Simulation summary

Q: What does DFT-LDA give for TiSi(100) (Cmmm) (7.3-Å-thick slab)?
A: The vacuum work function is 4.11 eV.

Task: estimate the DFT (PBE) result for VNiSi(110) (F-43m) (5.8-Å-thick slab).
Answer: vacuum work function 4.60 eV

Task: estimate the DFT (PBEsol) result for Zn2Al3(001) (C2/m) (6.0-Å-thick slab).
Answer: vacuum work function 4.26 eV

Q: What does DFT (PBEsol) give for a (100) slab of NaGa4 (thickness of about 8 Å, with substitution of the outermost Ga by In)?
A: The vacuum work function is 3.92 eV.

Task: estimate the r2SCAN+SOC result for a two-dimensional crystal of ZrTiSe4 (P2/m) (2 monolayers).
Answer: vacuum work function 5.50 eV

Task: estimate the r2SCAN+rVV10 result for a two-dimensional crystal of WMoTe4 (Pmn2_1) (2 monolayers).
Answer: vacuum work function 4.70 eV

Task: estimate the vdW-DF-cx result for Ag2In3(10-10) (P-3m1) (12.2-Å-thick slab).
Answer: vacuum work function 4.01 eV

Task: estimate the DFT (PBEsol) result for FeCoB2(100) (I-4m2) (5.8-Å-thick slab).
Answer: vacuum work function 5.04 eV

Q: What does PBE+D3(BJ) give for a sheet of Sb2SSeTe (R3m) (3 layers) (remark: doubtful)?
A: The vacuum work function is 4.07 eV.

Q: What does DFT (PBE) give for Hf4AuCu(100) (C2/m) (11.4-Å-thick slab)?
A: The vacuum work function is 4.00 eV.

Task: estimate the vdW-DF-cx result for the (100) surface of ZrNiGe2 (Pmn21) (5.9 Å film).
Answer: vacuum work function 4.03 eV

Q: What does DFT-LDA give for GaAl2(100) (C2/m) (14.0-Å-thick slab)?
A: The vacuum work function is 4.12 eV.